DFT results

1. a-Si3N4 with 4.3 NH2/nm² and 4.3 NH/nm², MoCl5 adsorbed on a full inhibitor layer of 1,2-ethanedithiol (bound by ethanedithiol + NH2* → C2H5S2* + NH3; 3.4 per nm²), less one molecule per cell,, lateral cell area: 1.16 nm²: transition-state theory on HSE06-D3(BJ)//r2SCAN+rVV10 (remark: not checked against measurements; one patch of a glass that a learned potential made; the reference layer relaxed to a lower form; the slab has a lower form; with estimated vibrations) Arrhenius activation energy Ea,des for desorption of the intact molecule, T = 400 °C 1.37 eV, decadic logarithm of the molecular desorption rate constant in s⁻¹ at 250 °C 4.4, decadic logarithm of the molecular desorption rate constant in s⁻¹ at 400 °C 7.3, decadic logarithm of the molecular desorption rate constant in s⁻¹ at 550 °C 9.2
2. the reaction MoO2(CH3)Br* → MoO2Br* + CH3* on Mo(111): rev-vdW-DF2 (remark: this method puts whole depositions too far uphill) reaction energy for separately adsorbed reactants and products -0.32 eV
3. monoclinic ZrO2 (space group P21/c), Hg on Zr's site, net spin 1 μB at charge +1 and 0 μB at charge 0, in a metastable form at charge +1: r2SCAN meta-GGA (remark: the host also self-traps holes; from an extrapolated curve; such barriers missed their lab check, and real ones can be far lower) classical hole capture barrier at charge 0 from the configuration coordinate diagram 0.02 eV, Marcus barrier height for hole trapping at the defect with charge 0 0.03 eV
4. amorphous In-Ga-Zn-O (In:Ga:Zn = 5:1:6), O atom (bonded to 1 In and 3 Zn; 2.51 Å from the defect) at an O vacancy holding one H (charge -1; as H on metal; the missing O was bonded to 2 In and 2 Zn; nearest metals In at 1.6 Å, In at 1.9 Å, In at 2.5 Å, Zn at 2.5 Å and Zn at 2.8 Å): r2SCAN meta-GGA (remark: not checked against measurements; a learned potential made the glass; it may ionize in a larger cell; metals trap two of the electrons, and in HSE06 such forms are almost never as stable as charge +1; includes a lasting rearrangement of the glass; without the cell's charged background, about 0.2 eV higher per unit of positive charge; with the core hole its sign may differ) initial-state oxygen 1s core-electron binding energy minus its mean value in the film without defects -0.29 eV, O 1s binding energy shift in the initial-state approximation, relative to the same atom without the defect -0.02 eV
5. gaseous MnOF, name: fluorooxomanganese: binary-encounter-Bethe (BEB) theory on Hartree-Fock orbitals with an ωB97M-V threshold (remark: not checked against measurements; its ionization threshold is unsure; Hartree-Fock's electronic state may differ from DFT's; spin-contaminated) total electron-impact ionization cross section at the peak 5.38 Å², incident electron energy at maximum ionization cross section 112 eV
6. Si(100)-(2×1), with one H on each dimer atom, then modified (H replaced by Cl: 0.8 per nm²), recoil ejection of SiCl from the surface, kick along the outward normal to the group SiCl as a whole, which has 3 Si-Si bonds to the surface and whose Si lies 1.94 Å below the highest atom, 1.18 nm² cell at 0 K: PBEsol on r2SCAN geometries (remark: the same calculation in r2SCAN missed its lab check on differences between elements' cohesive energies) frozen-fragment dissociation energy for loss of neutral SiCl 6.42 eV
7. surface step Ta(CH3)3Cl2* + AlH3* → Ta(CH3)3Cl* + AlH3Cl* on the aluminum-terminated (110) face of Al3Ta: optB88-vdW//rev-vdW-DF2 (remark: this method puts whole depositions too far uphill; an adsorbed state has a lower form, perhaps behind a barrier) reaction energy for separately adsorbed reactants and products -1.57 eV
8. (10-10) 180° domain wall in wurtzite Al0.833Sc0.083Ga0.083N, IDB* boundary (zigzag), random-alloy model with 216 sites, one configuration only: r2SCAN+rVV10 (remark: not checked against measurements) σDW 240 mJ/m², mean energy barrier for one-step propagation of a planar domain wall 524 mJ/m²
9. orthorhombic (Pca2_1) Hf0.5Zr0.5O2(001) ferroelectric capacitor with W(110) electrodes at zero bias, abrupt single-domain model, ordered alloy of 8 cation layers, bcc W coherently strained to the film, cubic fluorite as the polarization reference, 1/2 ML of H added at the top interface (1 ML = one per outermost cation): PBEsol on r2SCAN+rVV10 geometries (remark: not checked against measurements) up-minus-down polarization difference in n-type SBH, averaged over both electrodes -0.16 eV, energy asymmetry between the polar states, E(Pup) − E(P_down) -0.12 J/m²
10. bare monoclinic HfO2(-111), reaction Hf* + 4 iPrOH(g) → Hf vacancy holding 4 H + Hf(OiPr)4(g) at a top Hf atom (originally bonded to 6 O), 1.31 nm² cell: ωB97M-V//r2SCAN+rVV10 (remark: r2SCAN+rVV10 missed its lab check on which materials etch; the last uptake includes an O atom's return to its site) overall energy of reaction per atom etched -0.58 eV
11. amorphous In-Ga-Zn-O (In:Ga:Zn = 1:1:4), O atom (neighbours Ga at 1.87 Å (which has 4 O), Zn at 1.98 Å (3 O), Zn at 2.01 Å (5 O), Zn at 2.15 Å (4 O); 2.55 Å from the defect) at an O vacancy holding one H (charge +1; as H on metal; the missing O was bonded to 1 In and 3 Zn; nearest metals Zn at 1.9 Å, Zn at 1.9 Å, Zn at 1.9 Å, In at 2.4 Å and Zn at 3.4 Å): HSE06 ΔSCF on r2SCAN geometries (remark: not checked against measurements; a learned potential made the glass; without the cell's charged background, about 0.2 eV higher per unit of positive charge) O 1s XPS binding energy shift vs. the mean over O atoms in the defect-free film 0.14 eV
12. a rearranged form of amorphous InGaZnO4 with OH, after adsorbing 5.2 HCl per nm², 1.16 nm² cell: rev-vdW-DF2//r2SCAN+rVV10 (remark: a rebuilt layer, which a real surface needn't reach; one patch of a glass that a learned potential made) E_vac(modified) − E_vac(unmodified), each relative to the potential deep in the slab 1.48 eV
13. single C-for-Cl substitution in a free-standing monolayer of beta-ZrNCl: dielectric-dependent range-separated hybrid r2SCAN (remark: such values missed their lab check) (2+/+) CTL above the VBM 1.19 eV, (2+/+) CTL below the CBM 2.69 eV, (+2/+1) charge transition level relative to the vacuum level -6.78 eV, (+/0) CTL above the VBM 2.50 eV, donor ionization energy (+/0) 1.38 eV, (+1/0) charge transition level relative to the vacuum level -5.47 eV
14. gaseous Mo(NH2O)(OH)I2: PW6B95-D3(BJ)//ωB97X-D3(BJ) (remark: the singlet is spin-contaminated, so the true gap may be twice this) singlet–triplet energy difference (singlet minus triplet) 31.1 kJ mol⁻¹
15. 3C-SiC (space group F-43m), Er on C's site, charge +3, Er relaxed off the site, like an interstitial beside a vacancy: r2SCAN meta-GGA Er off-site displacement Δr 1.01 Å
16. the reaction Ti(NH3)F3* → Ti(NH2)F3* + H* on N/Ti-terminated TiN(100): harmonic transition-state theory on RPBE//rev-vdW-DF2 base-10 logarithm of the forward reaction rate constant in s⁻¹ at 200 °C 5.3, base-10 logarithm of the forward reaction rate constant in s⁻¹ at 300 °C 6.3, base-10 logarithm of the forward reaction rate constant in s⁻¹ at 400 °C 7.1, lg(k_rev/s⁻¹) at 300 °C, site-normalised, unit coverages 1.5
17. O vacancy with added 2 H near the interface of SiO2 on the polar faces of 4H-SiC, 0.9 Å into the a-SiO2 from interface 1, (0001) Si face of 4H-SiC in contact with SiO2: HSE06 hybrid DFT (remark: one site in one model; this method missed its lab check) isotropic part of the 29Si hyperfine tensor at the atom with the largest spin, charge state +1 -558.3 MHz
18. a-InZnO (In:Zn = 5:1), Zn atom (bonded to 4 O; 2.68 Å from the defect) at an O vacancy (charge +2; the missing O was bonded to 1 In and 2 Zn; nearest metals In at 2.4 Å, Zn at 2.4 Å, Zn at 2.7 Å, In at 3.6 Å and In at 3.7 Å): r2SCAN meta-GGA (remark: such values missed their lab check; a learned potential made the glass) C_Q(⁶⁷Zn) -23.5 MHz, electric field gradient asymmetry parameter 0.82
19. gas-phase reaction CH3N(CH3)CH2CHCH2 → N(CH3)2 + CH2CHCH2: optB88-vdW//PBE0-D3(BJ) (remark: not checked against measurements) ΔHr(T = 298 K) 245.2 kJ mol⁻¹
20. the gas-phase dissociation Se(NH2)(NEtMe) → Se(NH2) + NEtMe: r2SCAN-D4//ωB97X-D3(BJ) (remark: not checked against measurements) D_0 1.70 eV
21. Cu-Al compound CuAl2 (space group No. 140), interstitial helium diffusion: PBEsol on rescaled r2SCAN geometries (remark: not checked against measurements) migration energy Em along [001] excluding zero-point energy 0.67 eV, Em along [001] (incl. r2SCAN ZPE) 0.65 eV
22. Σ57 (871)[-111] symmetric tilt grain boundary in fcc Al: r2SCAN meta-GGA (remark: not checked against measurements; the work of separation may be too high; may not be converged; may depend on the cell's size) W_sep 1.80 J/m²
23. bare W(110), reaction HfCp(OMe)3 → Hf(C5H5)(OMe)2* + OMe* (HfCp(OMe)3 = (cyclopentadienyl)trimethoxohafnium) at a full inhibitor layer of (dimethylamino)trimethylsilane (bound by SiMe3(NMe2) → SiC5H14N* + ½ H2; 2.0 per nm²), 1.48 nm² cell, gas at 10 Pa: transition-state theory on rev-vdW-DF2//r2SCAN+rVV10 (remark: not checked against measurements; from a constrained structure, not a true saddle; its electronic state is in doubt; the inhibitors move aside, over an unknown barrier; with estimated vibrations) log10 of the forward rate constant from the adsorbed state (s⁻¹) at 250 °C -11.3
24. α-quartz O2Si (space group No. 154), V_O-As_Si, μ_tot(q = +2) = 1 μB, μ_tot(q = +1) = 0 μB, q = +1 in a metastable atomic configuration: r2SCAN meta-GGA (remark: it has rearranged away from the named sites; an unsure charge correction; such energies were too low in their lab check) Eem for electron capture at q = +2 (vertical, if radiative) 5.10 eV, vertical excitation energy from the VBM to the defect level, initial charge state +2 1.51 eV